Calculated properties

At the hybrid DFT (HSE06) level, HfTa2W8 (C2/m) (-0.75% uniaxial strain along [001]) shows a volume of 16 Å³ per atom.